According to transition-state theory on ωB97M-V//r2SCAN+rVV10, dicarbonyl(cyclopentadienyl)cobalt adsorbed on a full inhibitor layer of bis(dimethylamino)dimethylsilane (bound by SiMe2(NMe2)2 + H* → SiC4H12N* + C2H7N; 2.1 per nm²), less one molecule per cell, on amorphous SiO2 with 4.1 OH/nm² (1.45 nm² cell, gas at 10 Pa) (remark: not checked against measurements; one patch of a glass that a learned potential made; the reference layer relaxed to a lower form; the slab has a lower form; with estimated vibrations) has a log10 of the equilibrium fractional coverage by the intact molecule, ignoring reactions (250 °C) of -7.1. According to optB88-vdW//r2SCAN+rVV10, the reaction Hf(NO3)4 → Hf(NO3)3* + NO3* at a full inhibitor layer of aniline (bound by aniline + OH* → C6H6N* + H2O; 4.2 per nm²) on amorphous HfO2 with 6.7 OH per nm² (1.19 nm² cell) (remark: not checked against measurements; a higher saddle may lie on the way; from a constrained structure, not a true saddle; one patch of a glass that a learned potential made) has a transition-state energy (relative to the separated reactants) of 1.85 eV and a shift of the transition-state energy by the inhibitor (inhibited less uninhibited surface, each at its best site) of 3.96 eV. According to RPBE//r2SCAN+rVV10, the reaction Hf(MeCp)2Me2 → Hf(MeCp)2Me* + Me* (Hf(MeCp)2Me2 = dimethylbis(methylcyclopentadienyl)hafnium) on clean (100) surface of TiN (1.78 nm² cell) (remark: not checked against measurements) has a reaction energy (from the separated reactants to the adsorbed products, with the surface annealed) of 1.83 eV. According to transition-state theory on optB88-vdW//r2SCAN+rVV10, the reaction Mo(NtBu)2(NMe2)2 → Mo(NtBu)(NMe2)2* + NtBu* (Mo(NtBu)2(NMe2)2 = bis(tert-butylimido)bis(dimethylamido)molybdenum) at a full inhibitor layer of aniline (bound by aniline → C6H6N* + ½ H2; 2.7 per nm²) on bare W(110) (1.48 nm² cell, gas at 10 Pa) (remark: not checked against measurements; from a constrained structure, not a true saddle; the final products' energy is unknown; with estimated vibrations) has a log10 of the net rate per site in s⁻¹, ignoring competing reactions (150 °C) of -51.4, a log10 of the net rate per site in s⁻¹, ignoring competing reactions (250 °C) of -42.8 and a log10 of the net rate per site in s⁻¹, ignoring competing reactions (350 °C) of -37.0. According to transition-state theory on rev-vdW-DF2//r2SCAN+rVV10, the reaction Hf(NMe2)4 → Hf(NMe2)3* + NMe2* (Hf(NMe2)4 = tetrakis(dimethylamido)hafnium) at a full inhibitor layer of (dimethylamino)trimethylsilane (bound by SiMe3(NMe2) → SiC5H14N* + ½ H2; 2.2 per nm²) on clean (10-10) facet of Ru (0.92 nm² cell, gas at 10 Pa) (remark: not checked against measurements; an unconfirmed saddle; crowded by its periodic images; its electronic state is in doubt; r2SCAN+rVV10's magnetism here may be an artefact; the inhibitors move aside, over an unknown barrier; with estimated vibrations) has a log10 of the rate constant of the reaction from the adsorbed state in s⁻¹ (250 °C) of -13.0. At the HSE06-D3(BJ)//r2SCAN+rVV10 level, the reaction N-H* + Ni(dmap)2 → N-Ni(dmap)* + Hdmap (Ni(dmap)2 = bis(1-dimethylamino-2-propoxo)nickel) on amorphous Si3N4 surface with 4.3 NH2 nm⁻² and 4.3 NH nm⁻² (2.33 nm² cell) (remark: r2SCAN+rVV10 missed its lab check on barriers; a lower, reacted state exists; a structure isn't fully relaxed; its edge-sharing tetrahedra may be unusually reactive; its electronic state is in doubt; one patch of a glass that a learned potential made; the slab has a lower form) shows an activation barrier (from the adsorbed state) of 1.05 eV. At the r2SCAN+rVV10 level, the reaction MoO2(acac)2 → MoO(acac)2* + O* (MoO2(acac)2 = bis(acetylacetonato)dioxomolybdenum) on clean (111) facet of Cu (1.48 nm² cell) shows a Bader charge of the reacting Mo atom at the transition state of 2.11 e and a Bader charge of the reacting O atom at the transition state of -1.03 e.